Computed values

VCdBr6 [No. 5]
functional: r²SCAN+rVV10
remark: the magnetic order is undecided
largest site-resolved magnetic moment: 1.09 μB
spontaneous magnetization: 0.05 T
lowest energy among non-FM spin configurations, referenced to FM: 1 meV per magnetic atom

Mn7K6Sb3O18 [No. 2], gap: HSE06, wavelength: 589, thickness: 500
functional: r²SCAN+U with independent particles and HSE06's gap, at long wavelengths
independent-particle refractive index in the long-wavelength limit: 1.83
static birefringence Δn (IPA): 0.088

CrBa3SbO3 [No. 176]
functional: r²SCAN+rVV10
heat of formation: -2.39 eV per atom

NaMn2CuAs2 [I41md]
functional: r²SCAN
magnetic moment per atom: 0.00 μB/atom